Simulation summary

Formula  Functional  Specific surface energy [J/m^2]  Clearing chemical potential [eV]  Chemical-potential margin to the nearest phase boundary [eV]  seg. energy [eV]
C in Si(001) (strain −3%, Δμ_Cl = −0.27 eV)  Ours   (LDA)  0.602  -0.977  0.71  -0.281